DFT results

1. amorphous HfO2 with 6.7 OH/nm², reaction [I]* + Hf(NMe2)4 → NMe2* + [I]Hf(NMe2)3 (Hf(NMe2)4 = tetrakis(dimethylamido)hafnium) at a full inhibitor layer of iodoethane (bound by EtI → C2H5* + I*; 1.7 per nm²), less one molecule per cell,, cell footprint 1.19 nm², gas pressure set to 10 Pa: transition-state theory on HSE06-D3(BJ)//r2SCAN+rVV10 (remark: not checked against measurements; from a constrained structure, not a true saddle; one patch of a glass that a learned potential made; the constraint may raise the top; with estimated vibrations) log10 of the rate constant of the reaction from the adsorbed state in s⁻¹ (250 °C) -0.8
2. clean (111) surface of copper, reaction Ru(tmm)(CO)3 → Ru(CO)3* + tmm* (Ru(tmm)(CO)3 = tricarbonyl(trimethylenemethane)ruthenium) at a full inhibitor layer of 1-octanethiol (bound by OctSH → C8H17S* + ½ H2; 6.1 per nm²), cell footprint 1.48 nm², gas pressure set to 10 Pa: transition-state theory on optB88-vdW//r2SCAN+rVV10 (remark: not checked against measurements; from a constrained structure, not a true saddle; the inhibitors move aside, over an unknown barrier; with estimated vibrations) log10 of the rate constant of the reaction from the adsorbed state in s⁻¹ (250 °C) -73.5
3. H-covered Si0.5Ge0.5(100)-(2×1) in which both atoms of every dimer carry one H each, reaction Si-H* + AsH3 → Si-AsH2* + H2, cell footprint 1.22 nm², gas pressure set to 10 Pa: transition-state theory on rev-vdW-DF2//r2SCAN+rVV10 (remark: this method missed its lab check on sticking probabilities; one random arrangement of the alloy; with estimated vibrations) log10 of the rate constant of the reaction from the adsorbed state in s⁻¹ (250 °C) -5.5
4. clean (110) surface of tungsten, reaction HfCp2Me2 → Hf(C5H5)2Me* + Me* (HfCp2Me2 = bis(cyclopentadienyl)dimethylhafnium) at a full inhibitor layer of acetic acid (bound by AcOH → C2H3O2* + ½ H2; 7.4 per nm²), cell footprint 1.48 nm², gas pressure set to 10 Pa: transition-state theory on optB88-vdW//r2SCAN+rVV10 (remark: not checked against measurements; from a constrained structure, not a true saddle; with estimated vibrations) log10 of the rate constant of the reaction from the adsorbed state in s⁻¹ (250 °C) -56.4
5. a-MoO3 surface (4.1 OH nm⁻²) representing the native oxide of molybdenum, reaction O-H* + MoCl5 → O-MoCl4* + HCl at a full inhibitor layer of ethanol (bound by EtOH + OH* → C2H5O* + H2O; 3.4 per nm²), cell footprint 1.46 nm², gas pressure set to 10 Pa: transition-state theory on rev-vdW-DF2//r2SCAN+rVV10 (remark: not checked against measurements; from a constrained structure, not a true saddle; one patch of a glass that a learned potential made; the products lie above the transition state; with estimated vibrations) log10 of the rate constant of the reaction from the adsorbed state in s⁻¹ (400 °C) 6.0
6. amorphous Si3N4 with 4.3 NH2 and 4.3 NH per nm², reaction [C4H7O2]* + MoCl5 → Cl* + [C4H7O2]MoCl4 at a full inhibitor layer of butanoic acid (bound by nPrCOOH + NH2* → C4H7O2* + NH3; 4.3 per nm²), less one molecule per cell,, 1.16 nm² cell, gas at 10 Pa: transition-state theory on HSE06-D3(BJ)//r2SCAN+rVV10 (remark: not checked against measurements; an unconfirmed saddle; its edge-sharing tetrahedra may be unusually reactive; one patch of a glass that a learned potential made; the slab has a lower form; with estimated vibrations) log10 of the rate constant of the reaction from the adsorbed state in s⁻¹ (400 °C) -4.0
7. pristine TiN(100), reaction [C6H6N]* + MoO2Br2 → Br* + [C6H6N]MoO2Br at a full inhibitor layer of aniline (bound by aniline → C6H6N* + ½ H2; 4.5 per nm²), cell footprint 1.78 nm², gas pressure set to 10 Pa: transition-state theory on optB88-vdW//r2SCAN+rVV10 (remark: not checked against measurements; from a constrained structure, not a true saddle; its electronic state is in doubt; the top may be a constrained point on the way into the layer; with estimated vibrations) log10 of the rate constant of the reaction from the adsorbed state in s⁻¹ (400 °C) -4.7
8. H/Si(100)-(2×1) at one H per dimer atom, reaction TiI4 → TiI3* + I* (opening one of the surface's Si-Si bonds), cell footprint 1.18 nm², gas pressure set to 10 Pa: transition-state theory on rev-vdW-DF2//r2SCAN+rVV10 (remark: this method missed its lab check on sticking probabilities; with estimated vibrations) log10 of the rate constant of the reaction from the adsorbed state in s⁻¹ (250 °C) -1.1
9. amorphous WO3 with 4.1 OH per nm² (a model of tungsten's native oxide), reaction O-[C3H9Si]* + HfCl4 → O-HfCl3* + [C3H9Si]Cl at a full inhibitor layer of (dimethylamino)trimethylsilane (bound by SiMe3(NMe2) + H* → SiC3H9* + C2H7N; 2.7 per nm²), less one molecule per cell,, 1.46 nm² cell, gas at 10 Pa: transition-state theory on rev-vdW-DF2//r2SCAN+rVV10 (remark: not checked against measurements; one patch of a glass that a learned potential made; with estimated vibrations) log10 of the rate constant of the reaction from the adsorbed state in s⁻¹ (250 °C) -6.5
10. amorphous Al2O3 with 7.2 OH/nm², reaction C2H5* + H2 → C2H6 + H* at a full inhibitor layer of iodoethane (bound by EtI + H* → C2H5* + HI; 4.5 per nm²), cell footprint 1.11 nm², gas pressure set to 10 Pa: transition-state theory on ωB97M-V//r2SCAN+rVV10 (remark: r2SCAN+rVV10 missed its lab check on layers' densities and losses; one patch of a glass that a learned potential made; the slab has a lower form; with estimated vibrations) log10 of the rate constant of the reaction from the adsorbed state in s⁻¹ (250 °C) -27.9
11. amorphous SiO2 with 4.1 OH/nm², reaction O-H* + MoF6 → O-MoF5* + HF at a full inhibitor layer of (dimethylamino)trimethylsilane (bound by SiMe3(NMe2) + H* → SiC3H9* + C2H7N; 2.8 per nm²), cell footprint 1.45 nm², gas pressure set to 10 Pa: transition-state theory on optB88-vdW//r2SCAN+rVV10 (remark: not checked against measurements; one patch of a glass that a learned potential made; the slab has a lower form; with estimated vibrations) log10 of the rate constant of the reaction from the adsorbed state in s⁻¹ (400 °C) -2.1
12. bare Ru(0001), reaction [CHO2]* + HfCp(NMe2)3 → NMe2* + [CHO2]Hf(C5H5)(NMe2)2* (HfCp(NMe2)3 = (cyclopentadienyl)tris(dimethylamido)hafnium) at a full inhibitor layer of HCOOH (bound by HCOOH → CHO2* + ½ H2; 7.6 per nm²), 1.57 nm² cell, gas at 10 Pa: transition-state theory on rev-vdW-DF2//r2SCAN+rVV10 (remark: not checked against measurements; a surface atom is drawn up, over an unknown barrier; from a constrained structure, not a true saddle; its electronic state is in doubt; with estimated vibrations) log10 of the rate constant of the reaction from the adsorbed state in s⁻¹ (250 °C) -32.7
13. clean (110) surface of molybdenum, reaction MoOCl4 → MoOCl3* + Cl* at a full inhibitor layer of bis(dimethylamino)dimethylsilane (bound by SiMe2(NMe2)2 → SiC6H17N2* + ½ H2; 2.0 per nm²), less one molecule per cell,, cell footprint 1.54 nm², gas pressure set to 10 Pa: transition-state theory on rev-vdW-DF2//r2SCAN+rVV10 (remark: not checked against measurements; with estimated vibrations) log10 of the rate constant of the reaction from the adsorbed state in s⁻¹ (400 °C) 12.4
14. amorphous TiO2 with 4.1 OH/nm², reaction RuCpEt(CO)2 → Ru(C5H5)Et(CO)* + CO (RuCpEt(CO)2 = dicarbonyl(cyclopentadienyl)(ethyl)ruthenium), cell footprint 1.46 nm², gas pressure set to 10 Pa: transition-state theory on optB88-vdW//r2SCAN+rVV10 (remark: r2SCAN+rVV10 missed its lab check on sticking probabilities; one patch of a glass that a learned potential made; with estimated vibrations) log10 of the rate constant of the reaction from the adsorbed state in s⁻¹ (250 °C) -6.7
15. disordered RuO2 layer on Ru(0001), with 3.8 OH per nm² (a model of ruthenium's native oxide), reaction MoCl5 → MoCl4* + Cl* at a full inhibitor layer of acetic acid (bound by AcOH + OH* → C2H3O2* + H2O; 3.8 per nm²), less one molecule per cell,, 1.57 nm² cell, gas at 10 Pa: transition-state theory on optB88-vdW//r2SCAN+rVV10 (remark: not checked against measurements; its electronic state is in doubt; one patch of a glass that a learned potential made; the reference layer relaxed to a lower form; with estimated vibrations) log10 of the rate constant of the reaction from the adsorbed state in s⁻¹ (400 °C) 10.5